Computed values

With HSE06 hybrid DFT, we obtain for 6H-CdI2 (space group P3m1) an ε∞ of 4.71, a refractive index n of 2.17, a birefringence of 0.175, a normal-incidence reflectance below the band gap of 0.136 and an electronic polarisability of 14.2 Å³ per formula unit. In the lab, CdI2 (phase not stated) shows an electronic permittivity of 4.6 (in the basal plane, infrared reflectivity), a refractive index of 2.7 (at 600 nm) and a size of the birefringence of 0.3 (single crystal, at 400 nm, approximate, uniaxial negative, near absorption threshold).
With r2SCAN+U and HSE06, we obtain for Ni4ZnO5 (space group C2/m) an ε∞ of 4.93, an ionic dielectric constant of 8.44, a refractive index n of 2.22, a birefringence of 0.004, a normal-incidence reflectance below the band gap of 0.144 and an electronic polarisability of 12.5 Å³ per formula unit.
Calculations on MoVBaO6 (space group C2) with r2SCAN+U and HSE06 (remark: has imaginary modes) yield an ε∞ of 4.39, a refractive index n of 2.10, a birefringence of 0.413, a normal-incidence reflectance below the band gap of 0.125, an electronic polarisability of 16.6 Å³ per formula unit and a max. polar LO freq. of 801 cm^-1.
Calculations on BiSc3B4O12 (space group R32) with r2SCAN meta-GGA (remark: has imaginary modes) yield an ε∞ of 3.83, a refractive index n of 1.96, a birefringence of 0.090, a normal-incidence reflectance below the band gap of 0.105, an electronic polarisability of 25.5 Å³ per formula unit and a max. polar LO freq. of 1401 cm^-1.